Computed values

PBEsol predicts that randomly distributed substitutional Sb on Ta sites in Ta (space group Im-3m) (concentration of 3.0 per 100 host sites) has a DOS at EF of 1.2 states/(eV atom).

r2SCAN on HSE06 geometries predicts that palladium substituting for silicon in 4H-SiC (4H polytype, charge +1, spin 1/2, on the hexagonal site of Si, about C3v symmetry, nucleus: C with 4 Si at 1.88 to 1.89 Å, 2.95 Å from the atom with the most spin, mean of 3 alike) (remark: in a test radical the isotropic part was over 25% off the all-electron value) has a carbon-13 contact hyperfine coupling of 11.3 MHz and a dipolar ¹³C hyperfine coupling constant T (A∥ = a_iso + 2T) of 2.74 MHz.

r²SCAN predicts that bulk ZnSe (F-43m) in which Na substitutes for 6.25% of the Zn (N_Na = 1.4×10²¹ cm⁻³) (neutral dopants in a periodic supercell, undoped r2SCAN lattice parameters, without SOC) (remark: not checked against measurements) has an E_VBM − EF (pristine host, rigid bands, equal hole concentration) of 0.225 eV and a rigid-band DOS at EF of the host at the same p-type carrier concentration of 9.5e+21 per eV per cm³.

TASK predicts that an O vacancy with Mg in place of Hf beside it near the interface of monoclinic HfO2(001) on amorphous SiO2 (d = 0.7 Å from interface 1 into m-HfO2) (remark: one site in one model; one charge is only metastable; the same calculation in HSE06 missed its lab check) has an ε(-1/-2) − E_VBM (monoclinic HfO2) of 5.87 eV.

RPBE//r2SCAN+rVV10 predicts that the removal of one surface atom as RuI3(g) on initially clean Ru(10-10) after adsorption of 4.4 I atoms per nm² (A = 0.92 nm² per surface cell) (remark: not checked against measurements; an upper bound; r2SCAN+rVV10's magnetism here may be an artefact) has a removal energy of the most easily removed site found, with surface species providing any ligands of 8.08 eV.

r2SCAN+rVV10 gives β-phase Si3N4(0001) with 6.0 OH and 6.0 NH per nm² and 4.0 HF per nm² adsorbed on it (A = 1.50 nm² per surface cell) (remark: a rebuilt layer, which a real surface needn't reach; the starting surface has a lower form) an initial mean Bader charge on lifted surface N with 1 bonds to added H of -2.01 e and a mean Bader charge on the modified surface, lifted N bonded to 1 added H of -1.12 e.

HISS gives an O interstitial near the HfO2/GaN(0001) interface (0.3 Å into the GaN from interface 1, the Ga face, (0001), of GaN against HfO2, bonded to 1 Ga + 1 N at charge 0, bonded to 1 Ga + 2 Hf at charge -2) (remark: one site in one model; shallow levels aren't counted; the defect moves or rebonds away from this site; its depth differs with its charge) an equilibrium charge state with EF = E_VBM of GaN of 0.00 e and a thermodynamically stable charge state at EF = E_CBM in GaN of -2 e.

harmonic transition-state theory on rev-vdW-DF2 predicts that the dissociation of adsorbed NH3 into adsorbed NH2 and H on CO-precovered Ir(111) (7.8 CO per nm²) (lateral cell area: 1.03 nm²) (remark: this method missed its lab check on clean surfaces' barriers; the layer rearranges into a higher form than its reference, and a lower one may exist) has a log10(kf/s⁻¹) at 200 °C of 0.8, a log10(kf/s⁻¹) at 300 °C of 3.0, a log10(kf/s⁻¹) at 400 °C of 4.6, a 300 °C reverse rate constant per site at unit coverages, log10(k/s⁻¹) of 5.5 and a log10(reaction probability per collision from the gas) at 300 °C, site blocking by the layer ignored of -6.5.

HISS + transition-state theory with a kT/h prefactor predicts that V_O near the Al2O3/GaN(0001) interface (2.9 Å into the amorphous Al2O3 from interface 2, the N face, (000-1), of GaN against Al2O3, total charge +1, reaction: H in the O vacancy → the vacancy + H on a nearby anion) (remark: one path at one site in one model; not checked against measurements) has a log₁₀ of the forward reaction rate (s⁻¹) including zero-point energy at 125 °C of -19.5 and a log₁₀ of the forward reaction rate (s⁻¹) including zero-point energy at 400 °C of -6.0.

HSE06 at r2SCAN's lattice gives an oxygen self-interstitial in A-La2O3 (charge 0, at a 6-fold site of O, Ci but nearly C2h symmetry, local vibrational mode: the only one, mainly a stretch of O-O) (remark: its lab check passed, but had no case like this) a wave number within the harmonic approximation of 1025 cm⁻¹.

r2SCAN + T-matrix and Boltzmann transport predicts that interstitial Fe in wurtzite GaN (space group P63mc) (charge +3, 5 unpaired electrons, no free-carrier scattering, 1e20 defects/cm³) (remark: this method missed its lab check on dopants that give free carriers; the defect's scattering is probably a little low; leaves out scattering by the defect's spin or reorientation) has an in-plane (⊥ c) lattice thermal conductivity at 300 K of 101 W/mK and a κph(300 K) along c of 91.7 W/mK.

HSE06 predicts that B on Al's site next to Sc on Al's site in wurtzite AlN (space group P63mc) (in its lowest form at each charge) (remark: not checked against measurements) has a P_min (q = 0), lowest principal value of the elastic dipole tensor Pij (P > 0 for expansion) of -7.3 eV, a median of the three elastic dipole tensor eigenvalues for the defect with charge 0 (positive when the crystal tends to expand) of -4.3 eV and an elastic dipole tensor, max. principal value (q = 0, > 0 for expansion) of -1.8 eV.

rev-vdW-DF2 gives subsurface H interstitial at the Al-terminated NiAl(100) surface (H areal density 1.5 nm⁻², energetically preferred site between 2.15 and 4.3 Å deep) a frequency ν of the softest of the three localized H modes with the host held fixed of 671 cm⁻¹, a second lowest of the three H normal-mode frequencies in a rigid host of 679 cm⁻¹ and a highest of the three H normal-mode frequencies in a rigid host of 1368 cm⁻¹.

r²SCAN predicts that an O atom (bonded to 1 In, 1 Ga and 2 Zn; 3.93 Å from the defect) at interstitial H (charge +1; as a hydroxyl; nearest metals Ga at 2.3 Å, Zn at 2.4 Å, Zn at 2.4 Å, Ga at 2.7 Å and Zn at 2.7 Å) in amorphous In-Ga-Zn-O (In:Ga:Zn = 1:3:2) (remark: not checked against measurements; a learned potential made the glass; without the cell's charged background, about 0.2 eV higher per unit of positive charge; with the core hole its sign may differ) has an O 1s binding energy shift in the initial-state approximation, relative to the O mean in the pristine film of 0.26 eV and an initial-state contribution to the O 1s binding energy shift, referenced to the same atom with no defect present of -0.17 eV.

PBE0-D3(BJ)/SMD//B3LYP-D4 predicts that acid hydrolysis by H3O⁺ of the Si–H bond of the silicon model cluster Si(SiH3)(OH)2–H in water (adduct-free direct pathway, 1 M etchant, 3 added explicit waters) (remark: this method missed its lab check; probably too high, as the hydronium must stay beside the bond) has a free energy of the pre-reaction complex with respect to the isolated reactants at 25 °C of 24.0 kJ mol⁻¹, a Gibbs energy of the activated complex minus that of the isolated reactants at 25 °C (Si–O formation and Si–H rupture with 2-fold hydrogen transfer) of 104.5 kJ mol⁻¹ and a free energy of the product complex with respect to the isolated reactants at 25 °C of -41.8 kJ mol⁻¹.

r2SCAN+rVV10 predicts that a C atom (bonded to H and 2 C; one of 3 alike) of intact adsorbed pyridine on bare anatase-phase TiO2 (101) substrate (adsorbed at a surface density of 0.86 × 10¹⁴ per cm²) has a bonded C–H distance of 1.08 angstrom, a length of the shortest carbon–carbon bond of 1.38 angstrom, a longest C–C bond of 1.39 angstrom and a height z (z = 0 at the top heavy atom of the adsorbate-free surface) of 3.5 angstrom.

RPBE//rev-vdW-DF2 predicts that NH2NH adsorbed on Rh(211) precovered with 2.8 CH2CHCH2 per nm² (1.07 nm² cell) (remark: the same calculation in rev-vdW-DF2 missed its lab check on clean surfaces; the layer rearranges into a higher form than its reference, and a lower one may exist) has a reaction energy of formation from gaseous NH3 and gaseous H2 of 2.12 eV and a ΔE_ads relative to the clean surface (positive = weaker adsorption) of 0.82 eV.

rev-vdW-DF2 with spin-orbit coupling predicts that an antiparallel MgBr2/GaSe heterobilayer with AbbA BaC stacking (MgBr2 on top) (site order bottom to top, uppercase = anion, coherently strained layers) (remark: not checked against measurements) has a valence band maximum with respect to the top-side vacuum level, at 0.21 of the Γ→K distance of -5.825 eV, a wavefunction weight on layer 1 from the bottom at the valence band edge Ev of 96 %, a wavefunction weight on layer 2 from the bottom at the valence band edge Ev of 4 %, a conduction band edge at Γ with respect to the vacuum level above the slab of -4.081 eV, a CBM weight on layer 1 from the bottom of 97 % and a CBM weight on layer 2 from the bottom of 3 %.

DD-PBE0 on HSE06 geometries gives rhodium substituting for indium in bixbyite In2O3 (space group Ia-3) (charge +1, spin 1/2, on the In site with 6 O at a mean 2.18 Å, about Ci symmetry, nucleus: O with 1 Rh at 2.00 Å and 3 In at 2.21 to 2.28 Å, 2.0 Å from the atom with the most spin, mean of 2 alike) an isotropic ¹⁷O hyperfine constant A_iso of -1.94 MHz, an axial component of the ¹⁷O hyperfine tensor, (A∥ − A_iso)/2 of -7.00 MHz, a ¹⁷O quadrupolar coupling constant CQ of -4.50 MHz and an atomic spin population (Voronoi partitioning) of 0.035 electrons.

RPBE on rescaled rev-vdW-DF2 geometries gives one Mg atom replacing one Si atom 0.4 Å under the Si-terminated (021) face of ZrSi2 (lattice parameters c < a < b) (remark: the same calculation in rev-vdW-DF2 missed its lab check on pure metals) a formation energy of substitutional Mg on the Si site (referenced to the elemental solids) of 0.53 eV and an energy of segregation from the corresponding site 5.3 Å deep to this site (negative if favorable) of -0.67 eV.

LDA predicts that La/V co-substituted Pca2₁ ZrO2 (La on 3.12% of cation sites, V on 3.12% of cation sites) (zero stress, single Zr30LaVO64 SQS cell, homogeneous polarization switching with polar and spacer layers interchanged) (remark: the same calculation in r2SCAN+rVV10 missed its lab check; real films switch at far lower fields) has an intrinsic coercive field from the maximum slope of the switching path, forward of 6.6 MV/cm and an intrinsic coercive field from the maximum slope of the switching path, backward of 7.5 MV/cm.

r2SCAN on r2SCAN+rVV10 geometries gives a W atom (bonded to 6 F, and to Ge of the surface) of intact adsorbed WF6 on clean Ge(100)-p(2×2) surface with asymmetric dimers (adsorbed at a surface density of 0.78 × 10¹⁴ per cm²) (remark: partly dissociated, with a bond stretched by over 18%; less sure, as electrons probably drifted into a level that the hole pulls down) a Bader charge of W with the core hole (hole charge included) of 2.69 e and a core-hole-induced increase in the adsorbate's Bader electron count (overestimates CT) of 0.77.

r2SCAN+rVV10 gives zinc blende AlN with Ti on 2.08% of the cation sites and C on 2.08% of the anion sites (stress-free, one quasi-random Al47TiCN47 cell) an effective coordination of Al atoms of 4.0, an average bond length of Al of 1.893 angstrom, an effective coordination of Ti atoms of 4.0, an average bond length of Ti of 1.935 angstrom, an effective coordination of N atoms of 4.0 and an average bond length of N of 1.893 angstrom.

HSE06 (partly with r2SCAN force constants) + T-matrix and Boltzmann transport gives a substitutional strontium dopant in diamond (C) (charge state +1, 3 unpaired electrons, free-carrier scattering neglected) (remark: the same calculation in r2SCAN missed its lab check on dopants that give free carriers; leaves out scattering by the defect's spin or reorientation; from a small supercell, whose images affect the defect strongly) a lattice thermal conductivity κL (300 K, 1e17 defects/cm³) of 2580 W/mK, a lattice thermal conductivity at 300 K for a defect concentration of 1 × 10¹⁸ cm⁻³ of 2360 W/mK, a lattice thermal conductivity at 300 K for a defect concentration of 1 × 10¹⁹ cm⁻³ of 1500 W/mK and a lattice thermal conductivity at 300 K for a defect concentration of 1 × 10²⁰ cm⁻³ of 441 W/mK.